DFT results

1. CaMg in Pm-3m, No. 221: RPA@r2SCAN formation energy -0.06 eV/atom
2. Pb7Se3Te4 in R-3m, No. 166, R-3m ordering, 43% unlike pairs: MS2 (remark: doubtful: it includes the strain energy of another functional's geometry) formation energy -0.43 eV/atom
3. Ag3HfF7 in R3m: PET-MAD-S 1.6 (machine-learned potential) formation energy -2.51 eV/atom
4. Ni3PtFe in Imm2, No. 44: PET-OMat-S (machine-learned potential) formation energy -0.09 eV/atom
5. Mo2As2P in Cm, No. 8: rMS-RPBEl (remark: doubtful: it includes the strain energy of another functional's geometry) formation energy -0.30 eV/atom
6. PdSe2 in C2/c: optB88-vdW (remark: doubtful: it includes the strain energy of another functional's geometry) formation energy -0.27 eV/atom
7. PdMoTi2 in P4/mmm, No. 123: MS1 formation energy -0.47 eV/atom
8. HfRb2ClBr5 in I4mm, No. 107: rSCAN (remark: doubtful: it includes the strain energy of another functional's geometry) formation energy -2.03 eV/atom
9. NiRu3W2 in Cm, No. 8: PBEsol formation energy 0.14 eV/atom
10. MgZnS2 in P1, P1 order: HSE06 formation energy -1.23 eV/atom
11. NbWCo4 in F-43m: r2SCAN formation energy 0.00 eV/atom
12. Al2Cu6CoRu3 in Cm, No. 8: SevenNet-0 (machine-learned potential) (remark: doubtful: it relaxed to a cell whose proportions differ from the given one's by over 8%) formation energy -0.03 eV/atom
13. Rh3ReCa2 in R-3m, No. 166: N12 (remark: doubtful: it includes the strain energy of another functional's geometry) formation energy -0.18 eV/atom
14. Pt3TeS3Se2 in P3m1, No. 156: rev-vdW-DF2 formation energy -0.40 eV/atom
15. NbSc2LiO6 in P2_1/c, No. 14: r2SCAN+D3(BJ) formation energy -3.31 eV/atom
16. Ni3Cd in I4/mmm: r2SCAN formation energy 0.16 eV/atom
17. AlGaIn5Sb7 in R3m, No. 160: r2SCAN formation energy -0.02 eV/atom
18. Al4InN5 in Imm2, No. 44: LDA formation energy -1.35 eV/atom
19. ZnKRbS in F-43m, No. 216: AM05 formation energy -0.44 eV/atom
20. Sn4CdS4Te in I4/m: r2SCAN formation energy -0.40 eV/atom
21. CdBa2SeO6 in Fm-3m, No. 225: r2SCAN formation energy -1.95 eV/atom
22. InFeO4 in P2_1/c, No. 14: PBEsol formation energy -1.24 eV/atom
23. HfH2Te2 in C2/m, No. 12: r2SCAN (remark: doubtful: it includes the strain energy of another functional's geometry) formation energy -0.58 eV/atom
24. GaInAu2Pt4 in P4/mmm, No. 123: r2SCAN formation energy -0.32 eV/atom
25. NbAs2 in C2/m, No. 12: r2SCAN formation energy -0.62 eV/atom
26. W8Ta2Nb in C2/m, No. 12: r2SCAN+SOC (remark: doubtful: it includes the strain energy of another functional's geometry) formation energy -0.07 eV/atom
27. V2Ba2O5 in P4/mmm, No. 123: r2SCAN formation energy -2.70 eV/atom
28. ZnRu3Ta8 in P4/mmm, No. 123: BEEF-vdW formation energy -0.18 eV/atom
29. HgCoCd2Te4 in Pmm2, No. 25: PBEsol (remark: doubtful: it relaxed to a cell whose proportions differ from the given one's by over 8%) formation energy -0.12 eV/atom
30. AgMo6Se8 in R-3, No. 148: OFR2 (remark: doubtful: it includes the strain energy of another functional's geometry) formation energy -0.52 eV/atom
31. Ru2YGeSi in I4mm, No. 107: SevenNet-0 (machine-learned potential) formation energy -0.81 eV/atom
32. Hg2Cd2STe3 in Pmmm: MACE-MPA-0 (machine-learned potential) formation energy -0.18 eV/atom